Simulation summary

## (-111) face of monoclinic-phase HfO₂ hydroxylated to 2.3 terminal and 2.3 bridging OH nm⁻² with 2.3 coadsorbed H₂O nm⁻², surface O atom (bonded to 2 H and Hf; donating an H bond to O; level with the surface's top heavy atom; one of 3 alike)
r²SCAN on r²SCAN+rVV10 geometries results
O Bader charge (ground state): -1.35 e
final-state Bader charge of O, including the core-hole charge: -0.99 e

## bare amorphous Al2O3, surface O atom (bonded to 2 Al, and to Si of the adsorbate; 0.3 Å below the adsorbate-free surface's top heavy atom; one of 2 alike) beside reacted SiCl4 (split into Cl2Si (on O) and 2 × Cl (on Al)), coverage 0.90 per nm²
r²SCAN on r²SCAN+rVV10 geometries results
remark: one small patch, and a learned potential made the glass; other products may be lower
O Bader charge (ground state): -1.66 e
final-state Bader charge of O, including the core-hole charge: -0.97 e